| crystal | space group | case | theory | remark | result |
|---|---|---|---|---|---|
| CaF2-type nickel disilicide | - | Ta-on-Ni substitution | PBEsol | not checked against measurements | change in formation energy at a hydrostatic volume change of -1.5% 208 meV; change in formation energy at a hydrostatic volume change of +1.5% -200 meV; change in formation energy at -2% biaxial strain in the (001) plane 222 meV; change in formation energy at +2% biaxial strain in the (001) plane -105 meV; change in formation energy at -1% strain under uniaxial stress along [100] 30 meV; change in formation energy at +1% strain under uniaxial stress along [100] -15 meV |
| 3C-SiC | F-43m | O on C's site next to a vacancy of C, in its lowest form at each charge | HSE06 | not checked against measurements | change in formation energy at a hydrostatic volume change of -1.5% (charge +1, Fermi level at the valence band top) -60 meV; change in formation energy at a hydrostatic volume change of +1.5% (charge +1, Fermi level at the valence band top) 48 meV; change in formation energy at -2% biaxial strain in the (001) plane in the most favourable orientation (charge +1, Fermi level at the valence band top) -130 meV; change in formation energy at +2% biaxial strain in the (001) plane in the most favourable orientation (charge +1, Fermi level at the valence band top) 131 meV; change in formation energy at -1% strain under uniaxial stress along [110] in the most favourable orientation (charge +1, Fermi level at the valence band top) -128 meV; change in formation energy at +1% strain under uniaxial stress along [110] in the most favourable orientation (charge +1, Fermi level at the valence band top) -77 meV |
| cubic aluminum arsenide | - | O-on-As substitution, in its lowest form at each charge | HSE06 | a charge isn't stable at this strain; not checked against measurements | change in formation energy at a hydrostatic volume change of -1.5% (charge 0) -163 meV; change in formation energy at -2% biaxial strain in the (001) plane in the most favourable orientation (charge 0) -281 meV; change in formation energy at +2% biaxial strain in the (001) plane in the most favourable orientation (charge 0) 189 meV; change in formation energy at -1% strain under uniaxial stress along [110] in the most favourable orientation (charge 0) -101 meV; change in formation energy at +1% strain under uniaxial stress along [110] in the most favourable orientation (charge 0) 3 meV |
| alpha-Al2O3 | R-3c | As on O's site, in its lowest form at each charge | HSE06 | not checked against measurements | change in formation energy at a hydrostatic volume change of -1.5% (charge -1, Fermi level at the valence band top) 551 meV; change in formation energy at a hydrostatic volume change of +1.5% (charge -1, Fermi level at the valence band top) -544 meV; change in formation energy at -2% biaxial strain in the (001) plane (charge -1, Fermi level at the valence band top) 1142 meV; change in formation energy at +2% biaxial strain in the (001) plane (charge -1, Fermi level at the valence band top) -1354 meV; change in formation energy at -1% strain under uniaxial stress along [100] in the most favourable orientation (charge -1, Fermi level at the valence band top) 182 meV; change in formation energy at +1% strain under uniaxial stress along [100] in the most favourable orientation (charge -1, Fermi level at the valence band top) -250 meV |
| magnesia (MgO) | Fm-3m | Na-vacancy pair (Na_Mg–V_O), in its lowest form at each charge | HSE06 | not checked against measurements | change in formation energy at a hydrostatic volume change of -1.5% (charge -1, Fermi level at the valence band top) 117 meV; change in formation energy at a hydrostatic volume change of +1.5% (charge -1, Fermi level at the valence band top) -121 meV; change in formation energy at -2% biaxial strain in the (001) plane in the most favourable orientation (charge -1, Fermi level at the valence band top) 121 meV; change in formation energy at +2% biaxial strain in the (001) plane in the most favourable orientation (charge -1, Fermi level at the valence band top) -312 meV; change in formation energy at -1% strain under uniaxial stress along [110] in the most favourable orientation (charge -1, Fermi level at the valence band top) 11 meV; change in formation energy at +1% strain under uniaxial stress along [110] in the most favourable orientation (charge -1, Fermi level at the valence band top) -112 meV |
| β-gallia | - | Mg-vacancy pair (Mg_Ga–V_O), in its lowest form at each charge | HSE06 | not checked against measurements | change in formation energy at a hydrostatic volume change of -1.5% (charge +1, Fermi level at the valence band top) 115 meV; change in formation energy at a hydrostatic volume change of +1.5% (charge +1, Fermi level at the valence band top) -126 meV; change in formation energy at -2% biaxial strain in the (001) plane (charge +1, Fermi level at the valence band top) 91 meV; change in formation energy at +2% biaxial strain in the (001) plane (charge +1, Fermi level at the valence band top) -104 meV; change in formation energy at -1% strain under uniaxial stress along [100] (charge +1, Fermi level at the valence band top) -17 meV; change in formation energy at +1% strain under uniaxial stress along [100] (charge +1, Fermi level at the valence band top) 12 meV |
| monoclinic zirconium oxide | - | Si-vacancy pair (Si_Zr–V_O), in its lowest form at each charge | HSE06 | not checked against measurements | change in formation energy at a hydrostatic volume change of -1.5% (charge 0) 46 meV; change in formation energy at a hydrostatic volume change of +1.5% (charge 0) -49 meV; change in formation energy at -2% biaxial strain in the (001) plane (charge 0) -185 meV; change in formation energy at +2% biaxial strain in the (001) plane (charge 0) -56 meV; change in formation energy at -1% strain under uniaxial stress along [100] (charge 0) -12 meV; change in formation energy at +1% strain under uniaxial stress along [100] (charge 0) 10 meV |
| β-silicon nitride | - | Ag interstitial, in its lowest form at each charge | HSE06 | the supercell may bias an open shell's anisotropy; not checked against measurements | change in formation energy at a hydrostatic volume change of -1.5% (charge 0) 120 meV; change in formation energy at a hydrostatic volume change of +1.5% (charge 0) -116 meV; change in formation energy at -2% biaxial strain in the (001) plane (charge 0) 384 meV; change in formation energy at +2% biaxial strain in the (001) plane (charge 0) -341 meV; change in formation energy at -1% strain under uniaxial stress along [100] in the most favourable orientation (charge 0) 52 meV; change in formation energy at +1% strain under uniaxial stress along [100] in the most favourable orientation (charge 0) -52 meV |
| c-indium sesquioxide | - | O vacancy, in its lowest form at each charge | HSE06 | the supercell may bias an open shell's anisotropy; not checked against measurements | change in formation energy at a hydrostatic volume change of -1.5% (charge +1, Fermi level at the valence band top) 46 meV; change in formation energy at a hydrostatic volume change of +1.5% (charge +1, Fermi level at the valence band top) -65 meV; change in formation energy at -2% biaxial strain in the (001) plane in the most favourable orientation (charge +1, Fermi level at the valence band top) 62 meV; change in formation energy at -1% strain under uniaxial stress along [110] in the most favourable orientation (charge +1, Fermi level at the valence band top) -5 meV; change in formation energy at +1% strain under uniaxial stress along [110] in the most favourable orientation (charge +1, Fermi level at the valence band top) -33 meV |
| θ-TaN | P-6m2 | Ag on Ta's site | PBEsol | not checked against measurements | change in formation energy at a hydrostatic volume change of -1.5% 72 meV; change in formation energy at a hydrostatic volume change of +1.5% -78 meV; change in formation energy at -2% biaxial strain in the (001) plane 315 meV; change in formation energy at +2% biaxial strain in the (001) plane -367 meV; change in formation energy at -1% strain under uniaxial stress along [100] 66 meV; change in formation energy at +1% strain under uniaxial stress along [100] -54 meV |
| rutile stannic oxide | - | In-H pair (In_Sn–H_i), in its lowest form at each charge | HSE06 | the supercell may bias an open shell's anisotropy; not checked against measurements | change in formation energy at a hydrostatic volume change of -1.5% (charge +1, Fermi level at the valence band top) 141 meV; change in formation energy at a hydrostatic volume change of +1.5% (charge +1, Fermi level at the valence band top) -140 meV; change in formation energy at -2% biaxial strain in the (001) plane (charge +1, Fermi level at the valence band top) 223 meV; change in formation energy at +2% biaxial strain in the (001) plane (charge +1, Fermi level at the valence band top) -231 meV; change in formation energy at -1% strain under uniaxial stress along [100] in the most favourable orientation (charge +1, Fermi level at the valence band top) -6 meV; change in formation energy at +1% strain under uniaxial stress along [100] in the most favourable orientation (charge +1, Fermi level at the valence band top) -52 meV |
| IGZO (InGaZnO4) | P2/m | Al-O pair (Al_Zn–O_i), with its cations ordered, in its lowest form at each charge | HSE06 | not checked against measurements | change in formation energy at a hydrostatic volume change of -1.5% (charge -1, Fermi level at the valence band top) 75 meV; change in formation energy at a hydrostatic volume change of +1.5% (charge -1, Fermi level at the valence band top) -91 meV; change in formation energy at -2% biaxial strain in the (001) plane (charge -1, Fermi level at the valence band top) 494 meV; change in formation energy at +2% biaxial strain in the (001) plane (charge -1, Fermi level at the valence band top) -522 meV; change in formation energy at -1% strain under uniaxial stress along [100] (charge -1, Fermi level at the valence band top) 73 meV |
| zircon-type ZrSiO4 | - | P-on-Si substitution, in its lowest form at each charge | HSE06 | not checked against measurements | change in formation energy at a hydrostatic volume change of -1.5% (charge -1, Fermi level at the valence band top) 105 meV; change in formation energy at a hydrostatic volume change of +1.5% (charge -1, Fermi level at the valence band top) -117 meV; change in formation energy at -2% biaxial strain in the (001) plane (charge -1, Fermi level at the valence band top) 31 meV; change in formation energy at +2% biaxial strain in the (001) plane (charge -1, Fermi level at the valence band top) -76 meV; change in formation energy at -1% strain under uniaxial stress along [100] in the most favourable orientation (charge -1, Fermi level at the valence band top) 3 meV; change in formation energy at +1% strain under uniaxial stress along [100] in the most favourable orientation (charge -1, Fermi level at the valence band top) -14 meV |
| A-type lanthanum(III) oxide | - | O-O pair (O_i–O_i), in its lowest form at each charge | HSE06 | the pair may not be bound; not checked against measurements | change in formation energy at a hydrostatic volume change of -1.5% (charge 0) 239 meV; change in formation energy at a hydrostatic volume change of +1.5% (charge 0) -234 meV; change in formation energy at -2% biaxial strain in the (001) plane (charge 0) 350 meV; change in formation energy at +2% biaxial strain in the (001) plane (charge 0) -372 meV; change in formation energy at -1% strain under uniaxial stress along [100] in the most favourable orientation (charge 0) -20 meV; change in formation energy at +1% strain under uniaxial stress along [100] in the most favourable orientation (charge 0) -88 meV |
| ferroelectric orthorhombic hafnium dioxide | - | N-on-O substitution, in its lowest form at each charge | HSE06 | not checked against measurements | change in formation energy at a hydrostatic volume change of -1.5% (charge -1, Fermi level at the valence band top) 60 meV; change in formation energy at a hydrostatic volume change of +1.5% (charge -1, Fermi level at the valence band top) -51 meV; change in formation energy at -2% biaxial strain in the (001) plane (charge -1, Fermi level at the valence band top) 53 meV; change in formation energy at +2% biaxial strain in the (001) plane (charge -1, Fermi level at the valence band top) -47 meV; change in formation energy at -1% strain under uniaxial stress along [100] (charge -1, Fermi level at the valence band top) -14 meV; change in formation energy at +1% strain under uniaxial stress along [100] (charge -1, Fermi level at the valence band top) 16 meV |
| CuAu-type In0.5Ga0.5As | - | Si-vacancy pair (Si_In–V_Ga), an ordered alloy, in its lowest form at each charge | HSE06 | not checked against measurements | change in formation energy at a hydrostatic volume change of -1.5% (charge -2, Fermi level at the valence band top) -190 meV; change in formation energy at a hydrostatic volume change of +1.5% (charge -2, Fermi level at the valence band top) 167 meV; change in formation energy at -2% biaxial strain in the (001) plane (charge -2, Fermi level at the valence band top) -373 meV; change in formation energy at +2% biaxial strain in the (001) plane (charge -2, Fermi level at the valence band top) 194 meV; change in formation energy at -1% strain under uniaxial stress along [100] of the tetragonal cell in the most favourable orientation (charge -2, Fermi level at the valence band top) -161 meV; change in formation energy at +1% strain under uniaxial stress along [100] of the tetragonal cell in the most favourable orientation (charge -2, Fermi level at the valence band top) 0 meV |